First-principles data

When TiNb3Al8 in P4mm is calculated with DFT (r2SCAN), the largest atomic moment is 0.38 μB, the magnetisation is 0.01 T, the size of the spin polarisation at Fermi level is 13 % and the lead of parallel spins over the best other order is 8 meV per magnetic atom.

We ran DFT (r2SCAN) on ZrCoGa2 in I4mm, no. 107 (remark: the magnetic order is undecided) and found that its largest atomic moment is 0.46 μB, its magnetisation is 0.00 T, its size of the spin polarisation at Fermi level is 0.00 % and its lead of parallel spins over the best other order is -1 meV per magnetic atom.

We ran DFT (r2SCAN) on Fe5Pt4Au in P4/mmm, no. 123 (remark: the magnetic order is undecided) and found that its largest atomic moment is 3.30 μB, its magnetisation is 1.44 T, its size of the spin polarisation at Fermi level is 59 % and its lead of parallel spins over the best other order is 3 meV per magnetic atom.

We ran DFT (r2SCAN) on α-Fe and found that its largest atomic moment is 2.81 μB, its magnetisation is 2.62 T, its size of the spin polarisation at Fermi level is 66 % and its lead of parallel spins over the best other order is 365 meV per magnetic atom. In the lab, Fe (Im-3m) shows an ordered moment of 2.22 μB (bcc, for Fe, polarised neutron diffraction) and a saturation magnetisation of 2.15 T (α, 298 K).

We ran DFT (r2SCAN) on Mg3Ta5Si4N14 in P3m1, no. 156 (remark: the magnetic order is undecided) and found that its largest atomic moment is 0.26 μB, its magnetisation is 0.16 T, its size of the spin polarisation at Fermi level is 55 % and its lead of parallel spins over the best other order is 0.0 meV per magnetic atom.

When HfVO3 in R-3, no. 148 is calculated with r2SCAN+U, the largest atomic moment is 2.22 μB, the magnetisation is 0.00 T and the lead of parallel spins over the best other order is -113 meV per magnetic atom.

When Sr2CoAlO5 in Ima2, no. 46 is calculated with DFT (r2SCAN), the largest atomic moment is 2.76 μB, the magnetisation is 0.00 T and the lead of parallel spins over the best other order is -16 meV per magnetic atom.

We ran DFT (PBEsol) on Ba6Mg23 in Fm-3m, no. 225 (remark: the magnetic order is undecided) and found that its largest atomic moment is 0.03 μB, its magnetisation is 0.01 T and its size of the spin polarisation at Fermi level is 0.00 %.

We ran r2SCAN+U on Co3O4(OH)2 in Pnma and found that its largest atomic moment is 0.43 μB, its magnetisation is 0.00 T and its lead of parallel spins over the best other order is -5 meV per magnetic atom.

When BaSc2OTe2 in P4/mmm is calculated with DFT (r2SCAN) (remark: the magnetic order is undecided), the largest atomic moment is 0.23 μB, the magnetisation is 0.00 T, the size of the spin polarisation at Fermi level is 0.00 % and the lead of parallel spins over the best other order is -1 meV per magnetic atom.

We ran DFT (r2SCAN) on MoFe7As16 in P2/m (remark: the magnetic order is undecided) and found that its largest atomic moment is 1.82 μB, its magnetisation is 0.00 T and its size of the spin polarisation at Fermi level is 0.00 %.

When Cs9K3Mn2W4O24 in P-1 is calculated with r2SCAN+U (remark: the magnetic order is undecided), the largest atomic moment is 0.81 μB, the magnetisation is 0.03 T and the lead of parallel spins over the best other order is 0.0 meV per magnetic atom.

We ran r2SCAN+U+rVV10 on Hg2Co12Si16O41Cl8 in Cm, no. 8 (remark: the magnetic order is undecided) and found that its largest atomic moment is 2.60 μB, its magnetisation is 0.39 T and its lead of parallel spins over the best other order is 0.0 meV per magnetic atom.

When BaBe3B in P63/mmc, no. 194 is calculated with DFT (r2SCAN) (remark: the magnetic order is undecided), the largest atomic moment is 0.08 μB, the magnetisation is 0.05 T and the size of the spin polarisation at Fermi level is 11 %.

We ran hybrid DFT (HSE06) on Ni3O4 in Cmmm and found that its largest atomic moment is 1.69 μB, its magnetisation is 0.00 T and its lead of parallel spins over the best other order is -97 meV per magnetic atom.

When Sc3ZrCo2Ga2 in Pn-3m is calculated with DFT (r2SCAN), the largest atomic moment is 1.74 μB, the magnetisation is 0.18 T, the size of the spin polarisation at Fermi level is 19 % and the lead of parallel spins over the best other order is 32 meV per magnetic atom.

We ran DFT (r2SCAN) on SrCa3Ni13 in R3m, no. 160 (remark: the magnetic order is undecided) and found that its largest atomic moment is 0.58 μB, its magnetisation is 0.00 T, its size of the spin polarisation at Fermi level is 0.00 % and its lead of parallel spins over the best other order is -1 meV per magnetic atom.

We ran hybrid DFT (HSE06) on Pb2Co3VF12 in R3 and found that its largest atomic moment is 2.64 μB, its magnetisation is 0.00 T and its lead of parallel spins over the best other order is -17 meV per magnetic atom.

When Co2WN3 in Imm2 is calculated with DFT (r2SCAN), the largest atomic moment is 1.87 μB, the magnetisation is 0.00 T, the size of the spin polarisation at Fermi level is 0.00 % and the lead of parallel spins over the best other order is -53 meV per magnetic atom.

When Ba24Zr3TcO31F in P4mm is calculated with DFT (r2SCAN) (remark: the magnetic order is undecided), the largest atomic moment is 2.20 μB, the magnetisation is 0.04 T and the lead of parallel spins over the best other order is 0.0 meV per magnetic atom.

When Cu(NO3)2 in I41/a is calculated with r2SCAN+U+rVV10, the largest atomic moment is 0.69 μB, the magnetisation is 0.00 T and the lead of parallel spins over the best other order is -21 meV per magnetic atom.

When HfMnIr2 in Fm-3m is calculated with DFT (r2SCAN), the largest atomic moment is 4.09 μB, the magnetisation is 0.92 T, the size of the spin polarisation at Fermi level is 78 % and the lead of parallel spins over the best other order is 74 meV per magnetic atom.

We ran DFT (r2SCAN) on Li5V12O30 in P2/m, no. 10 (remark: the magnetic order is undecided) and found that its largest atomic moment is 0.52 μB, its magnetisation is 0.09 T, its size of the spin polarisation at Fermi level is 82 % and its lead of parallel spins over the best other order is 0.0 meV per magnetic atom.

We ran DFT (r2SCAN) on Nb7Ru6B8 in Pm (remark: the magnetic order is undecided) and found that its largest atomic moment is 0.25 μB, its magnetisation is 0.02 T, its size of the spin polarisation at Fermi level is 0.00 % and its lead of parallel spins over the best other order is 0.0 meV per magnetic atom.